[HSE06 (partly with r²SCAN force constants) + T-matrix and Boltzmann transport] 4H-CSi [P63mc], iron on the carbon site (Fe_C), 4H polytype, quasi-cubic (k) C site, charge +2, 2 unpaired electrons, Fe relaxed off the site, no free-carrier scattering, 1e20 defects/cm³, averaged over directions (remark: the same calculation in r2SCAN missed its lab check on dopants that give free carriers; leaves out scattering by the defect's spin or reorientation; may not be converged in the phonon mesh; from a small supercell, whose images affect the defect strongly): κL (300 K, defect mass perturbation only) = 252 W/(m·K)